According to r²SCAN, the (10-10) Ir5Pd surface (P-3m1) (7.0-Å-thick slab) has a surface energy σ of 2.77 J/m^2. At the PET-OMat-S (machine-learned potential) level, the (001) LaCrF6 surface (Fm-3m) (8.4-Å-thick slab) shows a surface energy σ of 0.49 J/m^2. At the r²SCAN level, the (110) Nb5Pd4As4 surface (I4/m) (22.2-Å-thick slab) shows a surface energy σ of 1.43 J/m^2. At the GGA-PBEsol level, the (001) Co2Pt surface (I4_1/amd) (21.9-Å-thick slab) shows a surface energy σ of 2.37 J/m^2. At the HSE level, the (101) Zr5Te4 surface (I4/m) (3.6-Å-thick slab) (remark: doubtful: it includes the strain energy of another functional's geometry) shows a surface energy σ of 1.09 J/m^2. At the r2SCAN+D3(BJ) level, the (010) Hg3Zn2Te5 surface (Imm2) (11.2-Å-thick slab) shows a surface energy σ of 0.28 J/m^2. At the HSE level, the (11-20) Hf2InC surface (R3m) (6.6-Å-thick slab) (remark: doubtful: it includes the strain energy of another functional's geometry) shows a surface energy σ of 2.29 J/m^2. According to r2SCAN+D3(BJ)-ATM, the (100) Ag2InGaTe4 surface (I-42m) (6.3-Å-thick slab) (remark: doubtful: it includes the strain energy of another functional's geometry) has a surface energy σ of 0.52 J/m^2.